First-principles data

Calculations on BaCo4Ge6 (I-42m) with DFT-r2SCAN yield a magnetisation of 0.036 T and a spin polarisation at Fermi level of 0.0 %.
Calculations on Pb$_4$Eu$_3$BiO$_{14}$ (R$\bar{3}$m) with DFT-r2SCAN yield a magnetisation of 0.66 T.
With DFT-r2SCAN, we obtain for FePd$_4$Au (Pmmm) a magnetisation of 0.55 T and a spin polarisation at Fermi level of -49 %.
With r2SCAN+rVV10, we obtain for C$_{18}$H$_8$N$_5$S$_2$ (P2$_1$/m) a magnetisation of 0.011 T and a spin polarisation at Fermi level of 45 %.
With DFT-r2SCAN, we obtain for Sc$_{12}$Co$_6$Ga (Im$\bar{3}$) a magnetisation of 0.029 T and a spin polarisation at Fermi level of -36 %.
With DFT-r2SCAN, we obtain for VOs (Pm$\bar{3}$m) a magnetisation of 0.31 T and a spin polarisation at Fermi level of 65 %.
Calculations on Ti$_2$Ni$_5$Ir (Pbam) with DFT-r2SCAN yield a magnetisation of 0.051 T and a spin polarisation at Fermi level of -36 %.
Calculations on SrMnFeC2 (I-4m2) with DFT-r2SCAN yield a magnetisation of 0.18 T and a spin polarisation at Fermi level of -12 %.